crystal & space group & system & method & result \\
\hline
IrAl5 & Pmmm & +1.6% biaxial strain in the (010) plane & hybrid DFT (HSE06) & lowest optical phonon at the zone centre (negative if imaginary) 106.9 cm⁻¹ \\
zincblende GaAs & - & ε = +3.6% along [111], all other strain components zero & PET-OMat-S+D3(BJ) (machine-learned potential) & lowest optical phonon at the zone centre (negative if imaginary) 245.5 cm⁻¹ \\
LiScSn₂O₆ & R3, #146 & uniaxial [0001] strain of +1.2% & hybrid DFT (HSE06) & lowest optical phonon at the zone centre (negative if imaginary) 159.1 cm⁻¹ \\
Ba₂NbS₂Se₂ & I4/mmm, #139 & - & hybrid DFT (HSE06) & lowest optical phonon at the zone centre (negative if imaginary) 60.02 cm⁻¹ \\
CsHTe & P21/m & - & SG4 & lowest optical phonon at the zone centre (negative if imaginary) 15.55 cm⁻¹ \\
Pb₂HfSnO₆ & Imm2, #44 & - & DFT-PBEsol & lowest optical phonon at the zone centre (negative if imaginary) -44.47 cm⁻¹; mean electronic relative permittivity 5.756; long-wavelength refractive index (mean over directions) 2.399 \\
Ag₃Pd & Pm3̄m, #221 & - & hybrid DFT (HSE06) & lowest optical phonon at the zone centre (negative if imaginary) 113.3 cm⁻¹ \\
SnGeSi & P3m1, #156 & (0001) plane strained biaxially by +2% & hybrid DFT (HSE06) & lowest optical phonon at the zone centre (negative if imaginary) 49.38 cm⁻¹ \\